First-principles data

When an In atom (bonded to 6 O at 2.10 to 2.55 Å) in a-InGaZnO$_4$ model prepared by cooling at 3 K/ps (no defects, quench #6) is calculated with r²SCAN (remark: such values missed their lab check, which had only other elements; a learned potential made the glass; the sign means little, as η is near 1), the ¹¹⁵In quadrupolar coupling constant C_Q is -249 MHz and the quadrupolar asymmetry parameter η$_Q$ is 1.
When an In atom (with a share of the trapped electrons; neighbours O at 2.07, 2.18, 2.41, 2.46 and 2.55 Å; nearest metal In at 2.94 Å; 3.82 Å from the defect) at interstitial H (charge -1; as a hydroxyl; nearest metals Zn at 2.5 Å, Zn at 2.5 Å, Zn at 2.5 Å, Zn at 2.8 Å and Ga at 3.2 Å) in amorphous oxide with a metal composition of In:Ga:Zn = 1:1:4 is calculated with LAK on r2SCAN geometries (remark: such values missed their lab check, which had only other elements; a learned potential made the glass; it may ionize in a larger cell; metals trap two of the electrons, and in HSE06 such forms are almost never as stable as charge +1), the ¹¹⁵In quadrupolar coupling constant C_Q is -369 MHz and the quadrupolar asymmetry parameter η$_Q$ is 0.52.